RPBE//rev-vdW-DF2 gives the reaction chain-C6* → 2 CCC* on Mo(321) (chain-C6: a chain of bare carbon atoms) (remark: not checked against measurements) a reaction energy relative to isolated adsorbed species, without coadsorbate interactions of -0.42 eV. r2SCAN+rVV10//rev-vdW-DF2 gives the reaction Ru(C2H5)(Cp)* → Ru(C2H5)* + (Cp)* on Ru(0001) (remark: this method puts whole depositions too far uphill) a reaction energy relative to isolated adsorbed species, without coadsorbate interactions of -0.70 eV.